First-principles data

LDA gives Ac4O4Br3Cl in I4mm (remark: doubtful: it includes the strain energy of another functional's geometry) an enthalpy of mixing ΔH_mix from the P4/nmm end members AcOBr and AcOCl of 4.664 meV/atom.